Compound  Symmetry  Functional  Remark  X-ray absorption cross section at the first maximum of the oxygen K edge from the Bethe–Salpeter equation [Mb]
LaDyO3  Pnma  the Bethe-Salpeter equation for an X-ray absorption spectrum (on r2SCAN's bands)  at one of O's 2 sites  2.29
HfSnO4  Cmmm, No. 65  the Bethe-Salpeter equation for an X-ray absorption spectrum (on r2SCAN's bands)  at one of O's 2 sites  2.06
potassium fluorochromate  P1, No. 1  the Bethe-Salpeter equation for an X-ray absorption spectrum (on r2SCAN's bands)  at one of O's 6 sites  2.94
cristobalite silica  P41212, No. 92  the Bethe-Salpeter equation for an X-ray absorption spectrum (on r2SCAN's bands)  -  3.03